Simulation summary

SnSiO₄(010) (space group Cmmm, orthorhombic) (6.4 Å slab) was studied in DFT-LDA, where its electron affinity (EA) equals 6.31 eV. A (010) slab of silver copper sulfide (AgCuS) (space group Pnma, orthorhombic) (4.0 Å slab) was studied in r2SCAN meta-GGA, where its electron affinity (EA) equals 2.85 eV. Within DFT (PBEsol), 3C-gallium phosphide(110) (7.8 Å slab) is found to have an electron affinity (EA) of 4.24 eV. In the lab, it shows an electron affinity of 3.45 eV (single crystal, (110) face, cleaved surface, approximate preliminary value, photoemission). Within DFT-LDA, Cd₂HgSeTe₂(11-20) (space group P3m1, trigonal) (6.7 Å slab) is found to have an electron affinity (EA) of 4.31 eV.